{"formula": "trigonal Y2ScAg3S6", "sg": "P31m", "xc": "DFT-PBEsol", "volume [Å³ per atom]": 21.5}
{"formula": "orthorhombic Sc3CP(1 1 0) slab", "sg": "Cmcm", "case": "13.3 Å film", "xc": "AM05", "work function [eV]": 2.49}
{"formula": "monoclinic Ca3Ga4Al2", "sg": "C2/m", "case": "C_i (q = 0), 27-atom cell", "xc": "DFT (LDA)", "density of states within about 0.4 eV of the Fermi level [states/eV per atom]": 0.394}
{"formula": "tetragonal Zr4IrGa", "sg": "P4/mcc", "xc": "OFR2", "density of states within about 0.4 eV of the Fermi level [states/eV per atom]": 1.206}
{"formula": "orthorhombic FeIrCo4(1 1 0) slab", "sg": "Pmmm", "case": "4.1 Å film", "xc": "DFT-r2SCAN", "remark": "not the ground state", "net magnetic moment [μB per atom]": 1.83}
{"formula": "Zr2SeTe3", "case": "Hf substituting for Zr (next to 6 Te) in a sheet, 1 in 12", "xc": "DFT-HSE06", "theoretical gap between filled and empty levels [eV]": 0.152}
{"formula": "cubic YMnCo4", "sg": "F-43m", "xc": "OFR2", "density of states within about 0.4 eV of the Fermi level [states/eV per atom]": 0.932, "spin polarisation near the Fermi level [%]": -68.04, "largest spin moment on one atom [μB]": 3.802}
{"formula": "Al5As2P2Sb", "sg": "Imm2", "xc": "MACE-MPA-0 (machine-learned potential)", "formation energy [eV per atom]": -0.46}